According to r²SCAN ΔSCF on r²SCAN+rVV10 geometries, a surface Si atom (bonded to 3 Si, and to O of the adsorbate; 0.5 Å below the adsorbate-free surface's top heavy atom) beside intact adsorbed H2O on bare Si(100), with buckled dimers (p(2×2)) (coverage 0.85 per nm²) has a core-level Si 2p3/2 binding energy (from the vacuum level of the adsorbate-free surface, calibrated to one measured line) of 105.22 eV, a core-level Si 2p3/2 binding-energy shift (relative to the substrate's own line) of 0.98 eV, an initial-state part of the Si 2p3/2 shift (relative to the substrate's own line) of 0.85 eV and a final-state (screening) part of the Si 2p3/2 shift (relative to the substrate's own line) of 0.13 eV.
At the HSE06 ΔSCF on r²SCAN+rVV10 geometries level, a surface Si atom (bonded to 3 O, and to O of the adsorbate; 1.2 Å below the adsorbate-free surface's top heavy atom) beside reacted RuO4 (turned into CH3O4Ru (with CH3 from the slab, on Si)) on CH₃-terminated amorphous SiO₂ (4.1 Si-CH₃ nm⁻²) (adsorbed at an areal density of 0.69/nm²) (remark: its lab check passed, but had no case like this; one small patch, and a learned potential made the glass; other products may be lower) shows a core-level Si 2p3/2 binding energy (from the vacuum level of the adsorbate-free surface, calibrated to one measured line) of 107.94 eV and a core-level Si 2p3/2 binding-energy shift (relative to the substrate's own line) of -0.17 eV.